DFT results

- 4H-SiC, Au substitutional on C (Au_{C}), polytype 4H, site C_h, q = +3, N_def = 1E20 cm^-3, carrier scattering excluded, direction-averaged: HSE06 (partly with r²SCAN force constants) + T-matrix and Boltzmann transport (remark: the same calculation in r2SCAN missed its lab check on dopants that give free carriers; from a small supercell, whose images affect the defect strongly) κL (300 K, defect mass perturbation only) 135 W/(m·K)